Formula; Case; Functional; Remark; Quadrupole coupling C_Q of ¹¹⁵In [MHz]
amorphous In-Zn-O with In:Zn = 1:1; "In atom (bonded to 5 O; 3.92 Å from the defect) at interstitial H (charge -1; as H on metal; nearest metals Zn at 1.6 Å, Zn at 1.8 Å, In at 2.6 Å, In at 2.8 Å and Zn at 3.2 Å)"; LAK on r2SCAN geometries; "such values missed their lab check, which had only other elements; a learned potential made the glass; usually not the lowest form at this charge; includes a lasting rearrangement of the glass"; -218